First-principles data

Q: What does PBEsol give for ordered AlAs0.4Sb0.6 in I-4m2 (-2% biaxial strain in the (001) plane)?
A: The lowest zone-centre optic mode frequency (negative when imaginary) is 50.19 1/cm, the average κL at 300 K is 24.72 W m-1 K-1, the phonon thermal conductivity κph in the plane normal to c at 300 K is 27.75 W m-1 K-1 and the average lattice thermal conductivity of the isotopically pure crystal at 300 K is 25.05 W m-1 K-1.